Calculated properties

With DFT-r2SCAN, we obtain for La5Ru2Pd (space group I4/mcm) a R(450 nm) of 55 %, a R(550 nm) of 59 %, a R(633 nm) of 61 % and a R(650 nm) of 62 %.
With DFT-r2SCAN, we obtain for In₅Ga₂Sn₅ (space group C2/m, no. 12) a R(450 nm) of 87 %, a R(550 nm) of 87 %, a R(633 nm) of 87 % and a R(650 nm) of 87 %.
With DFT-r2SCAN, we obtain for La₃ZnGa₂ (space group P3̄m1, no. 164) a R(450 nm) of 60 %, a R(550 nm) of 63 %, a R(633 nm) of 59 % and a R(650 nm) of 59 %.
Calculations on MgPd₄Au₃ (space group I4/mmm, no. 139) with DFT-r2SCAN yield a R(450 nm) of 54 %, a R(550 nm) of 56 %, a R(633 nm) of 60 % and a R(650 nm) of 61 %.